{"formula": "Ba₂TiMnO₆ (barium titanium manganese oxide)", "sg": "Fm3̄m", "xc": "PBEsol+U", "remark": "not the ground state", "calculated energy gap [eV]": 0.96}
{"formula": "SrCaHf₂O₆ (strontium calcium hafnium oxide)", "sg": "P4/mmm", "xc": "HSE", "calculated energy gap [eV]": 5.32}
{"formula": "In4GaAsSb4", "sg": "R3m", "xc": "PET-OMAD-S (machine-learned potential)", "atomic volume [Å³ per atom]": 32.1}
{"formula": "α-TiO", "sg": "C2/m", "xc": "GGA-PBEsol", "electronic DOS in a window of about ±0.2 eV centered on the Fermi energy [states/eV per atom]": 0.395}
{"formula": "CdHg3Se4", "sg": "P-43m", "case": "-1% biaxial strain in the (001) plane", "xc": "DFT-LDA", "lowest optical-branch frequency at the BZ center (negative for an imaginary mode) [1/cm]": 16.52}
{"formula": "Ga₃SbAs₂", "sg": "P3m1", "xc": "GGA-PBEsol", "crystallographic density Dx [g cm⁻³]": 5.394, "⟨dNN⟩ [angstrom]": 2.481, "unit-cell edge length a [angstrom]": 4.116, "lattice parameter c [angstrom]": 10.09, "average nearest-neighbor distance at the 4-coordinate Sb site [angstrom]": 2.593}
{"formula": "In₅GaTe₂Se₄", "case": "two-dimensional (2D) nanosheet, biaxial in-plane strain ε = +3%", "xc": "HSE06+D3(BJ)", "remark": "doubtful", "ionization energy [eV]": 6.19}
{"formula": "VS₂ (vanadium sulfide)", "sg": "P3̄m1", "xc": "MS2", "electronic DOS in a window of about ±0.2 eV centered on the Fermi energy [states/eV per atom]": 0.682, "mean carrier speed at the Fermi energy [10⁵ m/s]": 3.398}
{"formula": "InGaO₃ (indium gallium oxide)", "sg": "R32", "case": "(0001) plane strained biaxially by +2%, remaining dimensions unchanged", "xc": "GGA-PBEsol", "remark": "doubtful", "hole effective mass mh* harmonically averaged over directions [m₀]": 2.121}
{"formula": "La₂ScAl₃O₉ (lanthanum scandium aluminum oxide)", "sg": "P3̄m1", "xc": "r²SCAN", "crystallographic density Dx [g cm⁻³]": 5.830, "⟨dNN⟩ [angstrom]": 2.010, "unit-cell edge length a [angstrom]": 5.285, "lattice parameter c [angstrom]": 6.449, "average nearest-neighbor distance at the 12-coordinate Sc site [angstrom]": 2.611}
{"formula": "HgI₂ (mercury iodide)", "case": "two-dimensional (2D) nanosheet", "xc": "HSE", "calculated energy gap [eV]": 2.26}
{"formula": "Co₂InAs (cobalt indium arsenide)", "sg": "P2₁", "xc": "r²SCAN", "remark": "doubtful: it includes the strain energy of another functional's geometry", "ΔEf [eV/atom]": 0.13}
{"formula": "Li₃CuO₃ (lithium copper oxide)", "sg": "P4₂/mnm", "case": "(001) biaxial strain, ε = -1.5%", "xc": "B3LYP", "calculated smallest valence-to-conduction band gap at the same k-point [eV]": 3.194}
{"formula": "Ru-Co compound RuCo₅", "sg": "Amm2", "case": "(100) plane strained biaxially by +3%, remaining dimensions unchanged", "xc": "GGA-PBEsol", "remark": "doubtful", "E(ε) − E(0) [meV/atom]": 32.88}
{"formula": "2H-CuScO2", "sg": "P63/mmc", "case": "-3% biaxial strain in the (0001) plane", "xc": "GGA-PBEsol", "remark": "doubtful", "strain component in the direction normal to (0001) [%]": 1.696}
{"formula": "TiSiO₄", "sg": "I4₁md", "case": "keeping the GeSiO₄ lattice", "xc": "PBEsol+U", "average electron effective mass [m₀]": 2.17}